When Cd2BaSbAs [P3m1] is calculated with r2SCAN+rVV10, the interband ε2 (0.5 eV) is 2.2, the interband ε2 (0.75 eV) is 2.5, the interband ε2 (1 eV) is 2.1, the interband ε2 (1.25 eV) is 2.1, the interband ε2 (1.5 eV) is 3.1 and the interband ε2 (2 eV) is 9.2.
When AgSb2As [P4mm] is calculated with DFT-r2SCAN, the interband ε2 (3 eV) is 11 and the interband ε2 (5 eV) is 3.6.
We ran DFT-r2SCAN on ScTi5N4 [C2/m] and found that its interband ε2 (0.5 eV) is 41, its interband ε2 (0.75 eV) is 35, its interband ε2 (1 eV) is 30, its interband ε2 (1.25 eV) is 27, its interband ε2 (1.5 eV) is 24 and its interband ε2 (2 eV) is 18.
We ran DFT-r2SCAN on the Sr-Pd-Ga compound SrPd3Ga5 [Cmcm] and found that its interband ε2 (3 eV) is 10 and its interband ε2 (5 eV) is 5.3.
When NiAuIn4 [P4/mmm] is calculated with DFT-r2SCAN, the interband ε2 (3 eV) is 11 and the interband ε2 (5 eV) is 4.3.
We ran DFT-r2SCAN on the La-Au-Zn-Ga compound LaAuZn2Ga [Imm2] and found that its interband ε2 (0.5 eV) is 62, its interband ε2 (0.75 eV) is 49, its interband ε2 (1 eV) is 33, its interband ε2 (1.25 eV) is 23, its interband ε2 (1.5 eV) is 17 and its interband ε2 (2 eV) is 16.
We ran DFT-r2SCAN on Al3Ag2NiZrSc2 [Amm2] and found that its interband ε2 (0.5 eV) is 65, its interband ε2 (0.75 eV) is 38, its interband ε2 (1 eV) is 29, its interband ε2 (1.25 eV) is 28, its interband ε2 (1.5 eV) is 23 and its interband ε2 (2 eV) is 16.
When the Ti-Cu-Zn compound TiCu6Zn5 [Cmmm] is calculated with DFT-r2SCAN, the interband ε2 (0.5 eV) is 59, the interband ε2 (0.75 eV) is 49, the interband ε2 (1 eV) is 45, the interband ε2 (1.25 eV) is 37, the interband ε2 (1.5 eV) is 36 and the interband ε2 (2 eV) is 33.
When the Ta-Al compound TaAl14 [P42/mnm] is calculated with DFT-r2SCAN, the interband ε2 (3 eV) is 19 and the interband ε2 (5 eV) is 3.9.
We ran DFT-r2SCAN on barium nickel silicide (BaNiSi) [P213] and found that its interband ε2 (0.5 eV) is 20, its interband ε2 (0.75 eV) is 24, its interband ε2 (1 eV) is 25, its interband ε2 (1.25 eV) is 25, its interband ε2 (1.5 eV) is 15 and its interband ε2 (2 eV) is 25.
When calcium magnesium nickel antimonide (Ca2MgNi4Sb3) [P-4m2] is calculated with DFT-r2SCAN, the interband ε2 (0.5 eV) is 56, the interband ε2 (0.75 eV) is 27, the interband ε2 (1 eV) is 22, the interband ε2 (1.25 eV) is 16, the interband ε2 (1.5 eV) is 14 and the interband ε2 (2 eV) is 9.3.
We ran DFT-r2SCAN on the La-Mg-Zr compound La2MgZr [P4/mmm] and found that its interband ε2 (3 eV) is 10 and its interband ε2 (5 eV) is 4.2.
We ran DFT-r2SCAN on magnesium manganese phosphide (MgMn4P2) [Cmmm] and found that its interband ε2 (3 eV) is 15 and its interband ε2 (5 eV) is 9.6.
When the Sc-Zn-Al compound ScZn2Al [Ama2] is calculated with DFT-r2SCAN, the interband ε2 (0.5 eV) is 50, the interband ε2 (0.75 eV) is 51, the interband ε2 (1 eV) is 38, the interband ε2 (1.25 eV) is 32, the interband ε2 (1.5 eV) is 30 and the interband ε2 (2 eV) is 20.
When AlPtTeO6 [P42nm] is calculated with DFT-r2SCAN, the interband ε2 (0.5 eV) is 6.2, the interband ε2 (0.75 eV) is 9.2, the interband ε2 (1 eV) is 8.9, the interband ε2 (1.25 eV) is 3.3, the interband ε2 (1.5 eV) is 3.3 and the interband ε2 (2 eV) is 1.2.
We ran DFT-r2SCAN on the Rh-Pd-Pt compound Rh8PdPt2 [C2/m] and found that its interband ε2 (3 eV) is 15 and its interband ε2 (5 eV) is 4.1.
When the Y-Ir-Au compound Y4Ir2Au [R-3m] is calculated with DFT-r2SCAN, the interband ε2 (0.5 eV) is 38, the interband ε2 (0.75 eV) is 28, the interband ε2 (1 eV) is 24, the interband ε2 (1.25 eV) is 20, the interband ε2 (1.5 eV) is 19 and the interband ε2 (2 eV) is 17.
When the Mo-Ir compound MoIr [P4/mmm] is calculated with DFT-r2SCAN, the interband ε2 (3 eV) is 30 and the interband ε2 (5 eV) is 14.
We ran DFT-r2SCAN on niobium ruthenium rhodium germanide (NbRuRhGe) [I-4m2] and found that its interband ε2 (0.5 eV) is 48, its interband ε2 (0.75 eV) is 38, its interband ε2 (1 eV) is 26, its interband ε2 (1.25 eV) is 25, its interband ε2 (1.5 eV) is 32 and its interband ε2 (2 eV) is 28.
We ran DFT-r2SCAN on LaScRuO6 [P312] and found that its interband ε2 (0.5 eV) is 13, its interband ε2 (0.75 eV) is 0.37, its interband ε2 (1 eV) is 0.04, its interband ε2 (1.25 eV) is 1.4, its interband ε2 (1.5 eV) is 1.5 and its interband ε2 (2 eV) is 2.3.
We ran DFT-r2SCAN on La6Mg23Bi [Fm-3m] and found that its interband ε2 (0.5 eV) is 95, its interband ε2 (0.75 eV) is 71, its interband ε2 (1 eV) is 47, its interband ε2 (1.25 eV) is 34, its interband ε2 (1.5 eV) is 29 and its interband ε2 (2 eV) is 20.
We ran DFT-r2SCAN on the V-W-Ir compound V2WIr5 [Pbam] and found that its interband ε2 (0.5 eV) is 97, its interband ε2 (0.75 eV) is 97, its interband ε2 (1 eV) is 86, its interband ε2 (1.25 eV) is 62, its interband ε2 (1.5 eV) is 48 and its interband ε2 (2 eV) is 36.
We ran DFT-r2SCAN on the La-Ag-Ga-Al compound LaAgGaAl2 [Imm2] and found that its interband ε2 (0.5 eV) is 32, its interband ε2 (0.75 eV) is 25, its interband ε2 (1 eV) is 27, its interband ε2 (1.25 eV) is 28, its interband ε2 (1.5 eV) is 28 and its interband ε2 (2 eV) is 23.
We ran DFT-r2SCAN on Mg13Al14 [Im-3m] and found that its interband ε2 (0.5 eV) is 177, its interband ε2 (0.75 eV) is 85, its interband ε2 (1 eV) is 58, its interband ε2 (1.25 eV) is 41, its interband ε2 (1.5 eV) is 35 and its interband ε2 (2 eV) is 15.
When Sr4CaY3Te8 [R-3m] is calculated with r2SCAN+rVV10, the interband ε2 (0.5 eV) is 5.9, the interband ε2 (0.75 eV) is 2.6, the interband ε2 (1 eV) is 2.3, the interband ε2 (1.25 eV) is 1.6, the interband ε2 (1.5 eV) is 1.1 and the interband ε2 (2 eV) is 1.1.
We ran DFT-r2SCAN on YScNiZn [F-43m] and found that its interband ε2 (0.5 eV) is 111, its interband ε2 (0.75 eV) is 32, its interband ε2 (1 eV) is 13, its interband ε2 (1.25 eV) is 7.3, its interband ε2 (1.5 eV) is 6.6 and its interband ε2 (2 eV) is 9.6.
We ran r2SCAN+rVV10 on the La-In-Bi compound LaIn2Bi2 [Cmcm] and found that its interband ε2 (0.5 eV) is 114, its interband ε2 (0.75 eV) is 59, its interband ε2 (1 eV) is 47, its interband ε2 (1.25 eV) is 39, its interband ε2 (1.5 eV) is 39 and its interband ε2 (2 eV) is 27.
When ordered SrIr2Sb0.5As1.5 [P-4m2] is calculated with DFT-r2SCAN, the interband ε2 (0.5 eV) is 42, the interband ε2 (0.75 eV) is 36, the interband ε2 (1 eV) is 29, the interband ε2 (1.25 eV) is 25, the interband ε2 (1.5 eV) is 24 and the interband ε2 (2 eV) is 13.
We ran DFT-r2SCAN on the Ta-W-Ir compound Ta4WIr5 [P4/mmm] and found that its interband ε2 (3 eV) is 24 and its interband ε2 (5 eV) is 14.
We ran r2SCAN+rVV10 on barium copper sulfide (BaCuS3) [P21] and found that its interband ε2 (3 eV) is 2.5 and its interband ε2 (5 eV) is 4.9.
We ran DFT-r2SCAN on the Sr-Au-Zn-In compound Sr2Au3ZnIn4 [P-4m2] and found that its interband ε2 (0.5 eV) is 51, its interband ε2 (0.75 eV) is 27, its interband ε2 (1 eV) is 28, its interband ε2 (1.25 eV) is 20, its interband ε2 (1.5 eV) is 18 and its interband ε2 (2 eV) is 17.
We ran DFT-r2SCAN on magnesium iridium indium germanide (Mg4Ir2InGe) [P-6m2] and found that its interband ε2 (3 eV) is 7.7 and its interband ε2 (5 eV) is 9.5.